amorphous SiO2 with 4.1 OH per nm², reaction C5H15N2Si* + H* → CH4 + C4H12N2Si* at a full inhibitor layer of tris(dimethylamino)(methyl)silane (bound by SiMe(NMe2)3 + H* → SiC5H15N2* + C2H7N; 1.4 per nm²), 1.45 nm² cell by ωB97M-V//r2SCAN+rVV10 (remark: r2SCAN+rVV10 missed its lab check on layers' densities and losses; one patch of a glass that a learned potential made; the saddle may be that of another motion; the slab has a lower form) -> Ea 2.72 eV
Si(100)(2×1) saturated with one NH2/H pair per dimer (all NH2 on one side of the row), reaction Si-H* + SiMe3(NMe2) → Si-NMe2* + SiHMe3 (SiMe3(NMe2) = (dimethylamino)trimethylsilane), 1.18 nm² periodic slab model by rev-vdW-DF2//r2SCAN+rVV10 (remark: r2SCAN+rVV10 missed its lab check on barriers; a higher saddle may lie on the way; an unconfirmed saddle) -> energy barrier with respect to the adsorbed state 1.46 eV, TS energy relative to separated reactants 0.97 eV